First-principles data

ordered Na<sub>0.5</sub>Li<sub>0.5</sub>ScHf<sub>2</sub>S<sub>6</sub> [Cm] | r²SCAN | formation energy: -1.9 eV/atom
AgHg11Cd15Te20Se6 [R3m], no spin | r2SCAN+rVV10 | formation energy: -0.3 eV/atom